DFT results

| crystal | space group | system | theory | remark | result |
|---|---|---|---|---|---|
| Na3Sr2CaSb2Bi | Amm2 | V_Na^0 defect (site 2 of 2), cell size N_atoms = 36 | B3LYP | doubtful | total spin moment per cell 0.000 μ_B; maximum spin magnetic moment on a single atom 0.142 μ_B |
| orthorhombic LaTaO4 | - | Sc_Ta defect, 1 out of 4 | r2SCAN+D3(BJ)-ATM | - | total spin moment per cell 2 μ_B; maximum spin magnetic moment on a single atom 0.753 μ_B |
| AgBi3O4Br2 | Amm2 | Ge substituting for Bi (site 2 of 3), 1 in 9 | r2SCAN+rVV10 | - | total spin moment per cell 1 μ_B; maximum spin magnetic moment on a single atom 0.196 μ_B |
| CrPd2O6 | - | V_O^0 defect (next to 1 Cr and 2 Pd) in a sheet, cell size N_atoms = 27 | TASK | - | total spin moment per cell 6 μ_B; maximum spin magnetic moment on a single atom 2.610 μ_B |
| zinc-blende BeSe | F-43m | Ir substituting for Be, 1 in 27 | DFT (PBEsol) | doubtful | total spin moment per cell 0.185 μ_B; maximum spin magnetic moment on a single atom 0.079 μ_B |
| CuPbF6 | P-1 | V_Pb^0 defect, cell size N_atoms = 32 | DFT (PBEsol) | doubtful: a missing or small moment may come from starting with too little spin, or none | total spin moment per cell 4 μ_B; maximum spin magnetic moment on a single atom 0.968 μ_B |
| Sc4Al3N7 | Cm | V_Al^0 defect (site 3 of 3), cell size N_atoms = 42 | r2SCAN meta-GGA | doubtful: the moment doesn't fit the electron count, so bands are partly filled on this k-mesh | total spin moment per cell 1.518 μ_B; maximum spin magnetic moment on a single atom 0.387 μ_B |
| CrNi9Cu2 | P4/mmm | neutral Ni-on-Cr antisite, 48-atom cell | r2SCAN meta-GGA | doubtful | total spin moment per cell 26.84 μ_B |